Formula  Symmetry  System  Method  Remark  Result
FePd5  Cm  -  DFT (r2SCAN)  -  net magnetic moment 0.82 μB per atom
ordered Mg0.25Zn0.75O  Pmm2  neutral vacant Mg site, (001) biaxial strain ε = -1%, 32-atom cell, relative to the pure elements  DFT (LDA)  doubtful: it includes the strain energy of another functional's geometry  formation energy 8.89 eV